[r²SCAN+rVV10] amorphous InGaZnO4, reaction Zn-O + NH3 → Zn-NH2 + H-O of one molecule with one Zn-O bond, at one 1.97 Å bond picked as typical, with the attacked Zn bonded to 5 O, and the leaving O to 1 Zn and 3 In at angles of 92°, 115° and 139° to the bond, before the molecule comes (remark: a learned potential made the glass): Bader atomic charge Q of the attacked zinc centre = 1.34 e, partial charge (Bader) on the leaving O = -1.27 e